TiOsSi(231) [Ima2, No. 46] by r2SCAN meta-GGA => surface energy 2.27 J/m2
TiBiH(001) [P4/nmm, No. 129] by r2SCAN+D4 => surface energy 0.20 J/m2
CaTa4O11 [P6322], (10-10) surface by r2SCAN meta-GGA => surface energy 1.30 J/m2
BaGdO3(10-14) [R-3c, No. 167] by r2SCAN+rVV10 => surface energy 0.81 J/m2
Ag2HgSnS4(101) [I-42m, No. 121] by r2SCAN+rVV10 => surface energy 0.45 J/m2
SbTe2 [C2/m], (20-3) surface by r2SCAN+rVV10 (remark: may be polar) => surface energy 0.39 J/m2
stannite Cu2HgGeTe4(101) [I-42m, No. 121] by r2SCAN+rVV10 => surface energy 0.50 J/m2
Rb3K3Zn4Sn3Se13(10-11) [R3m, No. 160] by r2SCAN+rVV10 (remark: may be polar) => surface energy 0.31 J/m2
cubic Li3Bi [Fm-3m], (210) surface by r2SCAN+rVV10 => surface energy 0.70 J/m2
Sc5O6(001) [C2/m, No. 12] by r2SCAN meta-GGA => surface energy 1.46 J/m2
BaPtZn [Pnma], (001) surface by r2SCAN meta-GGA => surface energy 0.60 J/m2
PtSn7W8O32 [C2], (110) surface by r2SCAN meta-GGA => surface energy 0.40 J/m2
HgIn4P4S(11-20) [R3m, No. 160] by r2SCAN meta-GGA => surface energy 0.62 J/m2
Sc5Pd2Ga5(010) [Immm, No. 71] by DFT (PBEsol) => surface energy 1.39 J/m2
CsBaBi(001) [Pnma, No. 62] by r2SCAN+rVV10 => surface energy 0.41 J/m2
ordered Cs0.25Na0.75Li3SiO4(130) [I4/m, No. 87] by r2SCAN meta-GGA (remark: may be polar) => surface energy 0.92 J/m2